With r²SCAN, we obtain for intermetallic SrNi2Zn (No. 166) a bulk elastic modulus of 70 GPa.

With r²SCAN, we obtain for D022 MoNi3 (I4/mmm) a bulk elastic modulus of 256 GPa.

Calculations on strontium lanthanum telluride (SrLa2Te3) (No. 71) with r2SCAN+rVV10 yield a bulk elastic modulus of 52 GPa.

Calculations on intermetallic Sc6Ni5Pt (No. 65) with r²SCAN yield a bulk elastic modulus of 122 GPa.